First-principles data

## NiAgCu3 in R3m
GGA-PBEsol results
density of states N(E) averaged over approximately E_F ± 0.2 eV: 0.504 states/eV per atom
spin polarization ratio near the Fermi energy: -11.03 %
G_Hill: 57.52 GPa
VRH Young's modulus: 154.5 GPa
stiffness matrix element C11: 267.1 GPa
stiffness matrix element C12: 127.6 GPa

## Ru5Co3 in P3m1, No. 156
GGA-PBEsol results
stiffness matrix element C13: 167.3 GPa
stiffness matrix element C33: 544.8 GPa
stiffness matrix element C44: 146.2 GPa
largest local magnetic moment (spin contribution): 1.405 μB
Poisson's ratio from the Hill-averaged bulk and shear moduli: 0.265
longitudinal wave speed c_L in a polycrystal: 6.721 km s⁻¹